Simulation summary

Crystal, System, Theory, Remark, Result
interstitial H in amorphous In-Ga-Zn oxide (In:Ga:Zn = 3:1:2), "168-atom sample no. 4, Fermi level at the conduction band minimum, against ½H2", r2SCAN, a learned potential made the glass; not checked against measurements; the trap may ionise in a larger cell; includes a lasting rearrangement of the glass, "E_form at the most stable site (OH beside 2 trapped e⁻, q = -1) 0.46 eV"
interstitial hydrogen in low-density amorphous InGaZnO4 (4.75 g/cm³), "mean over samples, Fermi level at the conduction band minimum, against ½H2", HSE06, a learned potential made the glass; not checked against measurements, "min. E_f over sites (charge state +1) -0.99 eV; minimum E_form over sites (q = -1, non-hydride structures omitted at q = -1) 0.12 eV"